Computed values

[WC] Sc3Sb5Te12, atomically thin sheet (remark: doubtful: it includes the strain energy of another functional's geometry): energy of mixing from Sc2Te3 and Sb2Te3 as such sheets = -3.633 meV/atom